Calculated properties

amorphous GeSe, reaction Ge-Ge + CH3OH → Ge-OCH3 + H-Ge of one molecule with one Ge-Ge bond, at one 2.55 Å bond picked for a low transition state, with the attacked Ge bonded to 1 Se and 3 Ge, and the leaving Ge to 3 Se and 1 Ge at angles of 110°, 110° and 127° to the bond, in the product / r2SCAN+rVV10 (remark: a learned potential made the glass; other bonds change too) / distance from the attacked Ge to the leaving Ge: 3.37 Å / distance from the attacked Ge to the molecule's O: 1.89 Å / distance from the molecule's O to the transferred H: 2.37 Å / distance from the leaving Ge to the transferred H: 1.54 Å